First-principles data

Within r2SCAN+rVV10, Pt_3 on fully CH3-terminated Si(111) (one CH3 on each top Si atom) (most favorable stacked or standing-up configuration) (remark: may include a change of the surface itself) is found to have a d_min(Pt-Pt) in the cluster of 2.46 angstrom, a shortest distance to a surface H atom of 1.77 angstrom, a total Bader charge of the cluster of -1.53 e, a μ_spin(cluster), Hirshfeld of 0.8 μ_B and a cluster–support adhesion energy, E_adh (gas-phase cluster fixed in the adsorbed geometry as reference, positive for binding) of 2.72 eV.
a 4-atom Pt cluster on TiN(111), with a full layer of NH in the places of the next N (lowest heaped or upright form) was studied in r2SCAN+rVV10 (remark: an idealized termination), where its d_min(Pt-Pt) in the cluster equals 2.52 angstrom, its shortest distance to a surface N atom equals 2.04 angstrom, its total Bader charge of the cluster equals -0.16 e, its μ_spin(cluster), Hirshfeld equals 0.0 μ_B and its cluster–support adhesion energy, E_adh (gas-phase cluster fixed in the adsorbed geometry as reference, positive for binding) equals 3.71 eV.
Within r2SCAN+rVV10, an adsorbed platinum cluster of 2 atoms on single-layer WS2 (most favorable stacked or standing-up configuration) is found to have a d_min(Pt-Pt) in the cluster of 2.36 angstrom, a shortest distance to a surface S atom of 2.38 angstrom, a total Bader charge of the cluster of -0.05 e, a μ_spin(cluster), Hirshfeld of 1.7 μ_B and a cluster–support adhesion energy, E_adh (gas-phase cluster fixed in the adsorbed geometry as reference, positive for binding) of 1.96 eV.